Simulation summary

formula, symmetry, case, theory, result
TiV4Cr, C2/m, -, optB88-vdW, theoretical band gap 0.00 eV
RhGaSe3, -, 2D slab, SCAN, ionization energy 5.84 eV